Computed values

| Compound | Symmetry | System | Theory | Remark | Result |
|---|---|---|---|---|---|
| one excess Na atom in hydrogenated a-SiCN at 21 at.% H | - | Fermi level at mid-gap | DFT-r2SCAN | not checked against measurements; the glass is a bond-switching model; the cell was lower at charge 0, which isn't counted; the guest binds to a flaw of the glass in some cells | ground-state charge state 1 e |
| an extra Mg atom in amorphous LaAlO3 | - | Fermi level at mid-gap | r2SCAN+rVV10 on r2SCAN geometries | not checked against measurements; a learned potential made the glass | ground-state charge state 2 e |
| Si (elemental silicon) | #227 | substitutional Sn on the Si site at the 30° Shockley partial dislocation, Burgers vector 1/6⟨112⟩, line along ⟨110⟩, glide plane (111), core structure: glide set, with its core atoms paired along the line, one defect per 15.4 Å of line | HSE06 on r2SCAN geometries | not checked against measurements | ground-state charge of the core-segregated defect with E<sub>F</sub> at the middle of the band gap 0.00 e; ground-state charge of the defect in bulk material away from the dislocation, E<sub>F</sub> at the middle of the band gap 0.00 e |
| interstitial Cd in amorphous Al<sub>2</sub>O<sub>3</sub> | - | Fermi level at mid-gap | HSE06 on r2SCAN geometries | not checked against measurements; a learned potential made the glass | ground-state charge state 2 e |